Calculated properties

PBEsol gives the (10-10) surface of Pb2SnS2Se (space group P-3m1) (10.9 Å film) an E_vac − E_CBM of 4.10 eV.

HSE06 predicts that AgYS2(001) (space group P-421m) (8.2-Å-thick slab) has an E_vac − E_CBM of 3.09 eV.

PBEsol predicts that the (100) surface of Pb2CdS3 (space group Immm) (4.0 Å film) has an E_vac − E_CBM of 3.04 eV.

HSE06 predicts that MgBaS2(001) (space group Pnma) (20.7-Å-thick slab) has an E_vac − E_CBM of 3.19 eV.